Computed values

LiNbO$_{3}$ in Pm, Re$_{\mathrm{Nb}}$ center, site fraction 1/6 by PET-OMat-S (machine-learned potential) => substitution energy E$_{sub}$ 4.21 eV
(100) Hg$_{2}$O$_{3}$Zn surface in Cmc2$_{1}$, thickness t = 15.8 Å by HISS => theoretical smallest valence-to-conduction band gap at the same k-point 1.415 eV